First-principles data

With GGA-PBEsol, we obtain for TaAlF₆ [Fm-3m] an enthalpy of formation of -2.75 eV atom⁻¹.